Calculated properties

* pristine Ru(0001), reaction TiCl4 → TiCl3* + Cl* at a full inhibitor layer of acetylacetone (enol) (bound by Hacac → C5H7O2* + ½ H2; 2.5 per nm²), less one molecule per cell,, slab cell with a surface area of 1.57 nm²: optB88-vdW//r2SCAN+rVV10 (remark: not checked against measurements; other bonds change too) reaction energy to the adsorbed products, relative to the separated reactants -1.82 eV
* reaction AlI2* + CuI* → AlI3* + Cu* on the Al-terminated θ-CuAl2(001) surface: r2SCAN+rVV10//rev-vdW-DF2 (remark: this method puts whole depositions too far uphill; the surface itself rearranges) ΔrE for separately adsorbed species 0.28 eV
* BOC(CF3)(CHC(CF3)(O))* dissociation to B* + hfac* on the (211) facet of rhodium, hfac: hexafluoroacetylacetonate: RPBE//rev-vdW-DF2 (remark: not checked against measurements) ΔrE for separately adsorbed species 0.56 eV
* pristine (100) surface of TiN, reaction BuCCH → C6H10* (in which its C bonds to the surface's N; BuCCH = 1-hexyne), slab cell with a surface area of 1.16 nm²: RPBE//r2SCAN+rVV10 (remark: not checked against measurements) reaction energy to the adsorbed products, relative to the separated reactants 0.40 eV
* reaction of adsorbed MoOF4 with adsorbed BH2 to form adsorbed MoOF3 and BH2F on Mo(110): optB88-vdW//rev-vdW-DF2 (remark: this method puts whole depositions too far uphill) ΔrE for separately adsorbed species -0.31 eV
* otherwise H-covered Ge(110), reaction Br* + H* → HBr(g) (recombinative desorption) at two bonded surface atoms (Ge-Br and Sn-H), 1.36 nm² cell: HSE06-D3(BJ)//r2SCAN+rVV10 (remark: not checked against measurements) net reaction energy to the desorbed, separated products 1.91 eV, reaction energy to the adsorbed products, before desorption 1.53 eV, desorption energy of the volatile product 0.38 eV
* Si3H8* → SiH3SiH2* + SiH3* on Si-terminated tetragonal WSi2(112): rev-vdW-DF2 (remark: not checked against measurements) ΔrE for separately adsorbed species -1.40 eV
* amorphous HfO2 with 6.7 OH per 100 Å² of surface, reaction [C5H7O2]* + Hf(MeCp)2Me(OMe) → Me* + [C5H7O2]Hf(MeCp)2(OMe)* (Hf(MeCp)2Me(OMe) = methoxo(methyl)bis(methylcyclopentadienyl)hafnium) at a full inhibitor layer of acetylacetone (enol) (bound by Hacac + OH* → C5H7O2* + H2O; 3.3 per nm²), slab cell with a surface area of 1.19 nm²: rev-vdW-DF2//r2SCAN+rVV10 (remark: not checked against measurements; a product has no bond to the surface, and might desorb; one patch of a glass that a learned potential made) reaction energy to the adsorbed products, relative to the separated reactants 0.07 eV
* surface reaction acac(ads) + O(ads) → CH3C(O)CHC(CH2)O(ads) + OH(ads) on Cu(111), acac: acetylacetonate: RPBE//rev-vdW-DF2 (remark: not checked against measurements) ΔrE for separately adsorbed species 0.36 eV
* reaction NiCp(NO)* → Ni(Cp)* + NO* on Ni/Si-terminated NiSi(111): r2SCAN+rVV10//rev-vdW-DF2 (remark: this method puts whole depositions too far uphill) ΔrE for separately adsorbed species -1.04 eV
* H transfer to the surface, AlH2(N(CH3)2)* → AlH(N(CH3)2)* + H*, on Al-terminated Al3Ti(110): optB88-vdW//rev-vdW-DF2 (remark: this method puts whole depositions too far uphill) ΔrE for separately adsorbed species 0.09 eV
* CH2CHCHCH2* dissociation to CH2CHCCH2* + H* at the (111) surface of iridium: rev-vdW-DF2 (remark: not checked against measurements) ΔrE for separately adsorbed species -0.33 eV
* surface reaction Al(N(CH3)2)2Br(ads) → Al(N(CH3)2)2(ads) + Br(ads) on aluminum-terminated γ-TiAl(110): RPBE//rev-vdW-DF2 (remark: this method puts whole depositions too far uphill) ΔrE for separately adsorbed species 0.08 eV
* bare W(110), reaction HfCl4 → HfCl4* (between the inhibitors) at a full inhibitor layer of diethyl disulfide (bound by Et2S2 → 2 C2H5S*; 2.7 per nm²), less one molecule per cell,, 1.48 nm² cell: r2SCAN+rVV10 (remark: not checked against measurements; the inhibitors move aside, over an unknown barrier) reaction energy to the adsorbed products, relative to the separated reactants -2.45 eV
* dehydrated surface of amorphous SiO2 bearing strained, exposed Si centers and 1.4 free OH groups per square nanometer, reaction O-H* + GeH4 → O-GeH3* + H2, slab cell with a surface area of 1.45 nm²: ωB97M-V//r2SCAN+rVV10 (remark: not checked against measurements; one patch of a glass that a learned potential made; the slab has a lower form) reaction energy to the adsorbed products, relative to the separated reactants -0.41 eV, reaction energy between isolated reactants and isolated products -0.36 eV, ΔE_des (gaseous product) 0.05 eV
* reaction cyclo[C(CH2CH3)(Si)CHCHCHCH]* → (EtCp)* + Si* on Si-terminated IrSi(011) (axes b < a < c): rev-vdW-DF2 (remark: not checked against measurements) ΔrE for separately adsorbed species -0.11 eV